Simulation summary

When Ni2OSe [R-3m, no. 166] is calculated with PBEsol, the density is 7.759 g/cm³, the mean distance to the nearest neighbour is 2.194 Å, the lattice constant a is 3.164 Å, the lattice constant c is 15.73 Å and the mean distance from the Ni site to its 6 nearest neighbours is 2.255 Å. When Al2AsSb [P-4m2] (on the lattice of Ga2AsSb) is calculated with PBEsol+D3(BJ)+SOC, the shear modulus (Hill average) is 33.46 GPa, the Young's modulus (Hill average) is 86.68 GPa, the elastic constant C11 is 122.9 GPa, the elastic constant C12 is 33.66 GPa and the elastic constant C13 is 55.64 GPa. When Ba2CdB6O12 [R-3] is calculated with PBE, the formation energy is -2.51 eV/atom. When rutile hafnium(IV) oxide is calculated with HSE06@PBE, the calculated band gap is 5.84 eV. Experiment gives HfO2 (phase not stated) a band gap of 5.6 eV (approximate, gate dielectric).